Computed values

An O atom (bonded to 2 Ga and 2 Zn; 3.14 Å from the defect) at an O vacancy (charge 0; the missing O was bonded to 1 In and 3 Ga; nearest metals Ga at 1.8 Å, Ga at 2.3 Å, Ga at 2.3 Å, In at 2.4 Å and Ga at 3.6 Å) in amorphous InGaZnO4 was studied in r2SCAN (remark: such values missed their lab check; a learned potential made the glass; it may ionize in a larger cell), where its ¹⁷O quadrupole coupling constant (C_Q) equals -4.25 MHz and its η (EFG) equals 0.42.